{"formula": "rutile germanium(IV) oxide", "sg": "P42/mnm", "case": "substitutional C impurity at the O site (C(O)), net charge: -1, unpaired electrons: 1", "xc": "DFT (PBEsol)", "radial distance R of the 3 nearest Ge atoms from C [Å]": 1.90, "harmonic carbon–germanium stretch constant for the 3 closest germanium atoms [eV/Å²]": 16.5, "shortest C–O interatomic distance [Å]": 2.55, "C–O stretching force constant for the nearest O atom [eV/Å²]": 5.4}
{"formula": "amorphous In-Zn mixed oxide with a molar In-to-Zn ratio of 5:1", "case": "O atom (neighbours In at 2.10 Å (which has 5 O), In at 2.22 Å (6 O), In at 2.28 Å (6 O), In at 2.31 Å (5 O); 2.45 Å from the defect) at an O vacancy holding one H (charge +1; as H on metal; the missing O was bonded to 3 In and 1 Zn; nearest metals In at 1.8 Å, In at 2.0 Å, Zn at 2.2 Å, In at 2.4 Å and In at 3.4 Å)", "xc": "r2SCAN meta-GGA", "remark": "such values missed their lab check; a learned potential made the glass; includes a lasting rearrangement of the glass; the sign means little, as η is near 1", "electric quadrupole coupling constant C_Q of the O-17 nucleus [MHz]": 1.24, "quadrupolar asymmetry parameter ηQ": 0.90}
{"formula": "amorphous Ga-Zn mixed oxide with a molar Ga-to-Zn ratio of 2:1", "case": "Ga atom (with a share of the trapped electrons; neighbours O at 1.91, 1.95 and 2.05 Å; nearest metal Zn at 2.39 Å; 2.9 Å from the defect) at interstitial H (charge -1; as a hydroxyl; nearest metals Ga at 2.4 Å, Ga at 2.6 Å, Ga at 2.9 Å, Zn at 3.0 Å and Ga at 3.1 Å)", "xc": "HSE06 on r2SCAN geometries", "remark": "such values missed their lab check; a learned potential made the glass; metals trap two of the electrons", "⁷¹Ga quadrupolar coupling constant C_Q [MHz]": -30.0, "quadrupolar asymmetry parameter ηQ": 0.73}
{"formula": "hafnon (hafnium(IV) silicate)", "case": "F-P pair (F(O)–P(Si)), ground-state configuration in each charge state", "xc": "r2SCAN meta-GGA", "remark": "not checked against measurements", "lowest of the three principal elastic dipole components, charge -4, Fermi level pinned to the VBM (positive = lattice dilation) [eV]": 17.7, "middle of the three eigenvalues of the elastic dipole P, charge state q = -4, Fermi level pinned at the VBM, P > 0 for expansion [eV]": 26.1, "P1 in the -4 charge state for EF = Ev (elastic dipole principal values ordered P1 ≥ P2 ≥ P3, positive for dilatation of the crystal) [eV]": 35.4}
{"formula": "a free-standing (011) film of 8 cation layers cut from monoclinic (P21/c) Hf0.5Zr0.5O2", "case": "Hf and Zr in alternate planes, with 3 HCl taken up on each face per 38 Å² cell", "xc": "one-shot HSE06 on r2SCAN+rVV10 orbitals and geometries", "remark": "not checked against measurements", "surface energy σ (mean of both faces, relative to the crystal and free HCl at 0 K) [J/m²]": -0.20, "energy with respect to the bulk monoclinic (P21/c) phase and isolated HCl at 0 K [meV per cation]": -58.6, "reaction energy per HCl taken up by the bare film (negative if exothermic) [eV]": -1.366}
{"formula": "Al8SbAs7", "sg": "F-43m", "case": "substitutional S impurity at the As site (S(As)), site 24g of an ordered alloy, 4 Al neighbours, ⟨d⟩ = 2.47 Å", "xc": "HSE06 hybrid DFT", "shortest S–Al separation, defect charge +1 [Å]": 2.45, "displacement of S from the lattice site in charge state +1 [Å]": 0.01}
{"formula": "Ta_3 on NH-terminated TiN(111), NH filling every site of the next N layer", "case": "lowest-energy configuration found, surface reaction allowed", "xc": "RPBE", "remark": "the same calculation in r2SCAN+rVV10 missed its lab check; it reacts with the surface, and a lower structure may well be missing; an idealized termination", "energy gain per atom on clustering of isolated adatoms (positive if clustering is favourable) [eV]": -0.06, "excess energy per atom relative to the bulk metal [eV]": -0.02}
{"formula": "a-In-Ga-Zn-O (In:Ga:Zn = 10:1:1) containing an H_i defect", "xc": "HISS", "remark": "a learned potential made the glass; not checked against measurements", "standard deviation σ of the site-resolved (+1/-1) charge-state transition levels (hydride centers only at charge -1) [eV]": 0.28}